Computed values

DFT-HSE06 gives S_Si in tetragonal Ag2BeSiS4 (I-4) a double donor level (+/2+) above E_v of 0.27 eV, a double donor level (+/2+) below E_c of 3.11 eV, a donor level (0/+) above E_v of 1.04 eV, a donor level (0/+) below E_c of 2.35 eV, an acceptor level (−/0) above E_v of 1.37 eV and an acceptor level (−/0) below E_c of 2.01 eV. r2SCAN with HSE06 band edges gives Mg_Ga in tetragonal ZnGa2SiAs4 (I-42m) an acceptor level (−/0) above E_v of 0.02 eV and an acceptor level (−/0) below E_c of 1.66 eV. DFT-HSE06 gives F_i in monoclinic Ag2PO3F (C2/c) (remark: further charges may be stable) an acceptor level (−/0) above E_v of 0.79 eV and an acceptor level (−/0) below E_c of 1.89 eV. DFT-HSE06 gives Si on S's site in SiS2 (P21/c) (site 4e at 0.23 0.61 0.51) (remark: further charges may be stable) a transition level (3+/4+) above E_v of 0.13 eV, a transition level (3+/4+) below E_c of 3.95 eV, a triple donor level (2+/3+) above E_v of 0.17 eV, a triple donor level (2+/3+) below E_c of 3.92 eV, a double donor level (+/2+) above E_v of 0.84 eV and a double donor level (+/2+) below E_c of 3.24 eV. DFT-HSE06 predicts that Al_Cu in tetragonal Cu2AlBS4 (I-4) (site 2a: 0 0 0) (remark: further charges may be stable) has a transition level (0/2+) above E_v of 1.84 eV, a transition level (0/2+) below E_c of 1.16 eV, a transition level (2−/0) above E_v of 2.75 eV and a transition level (2−/0) below E_c of 0.26 eV. r2SCAN with HSE06 band edges predicts that Sn_Sb in marcasite-type RuSb2 (remark: further charges may be stable) has a transition level (−/+) above E_v of 0.10 eV and a transition level (−/+) below E_c of 0.39 eV. DD-RSH-CAM gives H vacancy in Na2CuH3 (Cmce) (site 8f at 0 0.16 0.95) (remark: further charges may be stable) a donor level (0/+) above E_v of 2.56 eV, a donor level (0/+) below E_c of 2.24 eV, an acceptor level (−/0) above E_v of 3.40 eV and an acceptor level (−/0) below E_c of 1.40 eV. DFT-HSE06 gives Al_Zn in tetragonal Mg2ZnN2 (I4/mmm) a donor level (0/+) above E_v of 0.87 eV and a donor level (0/+) below E_c of 0.46 eV.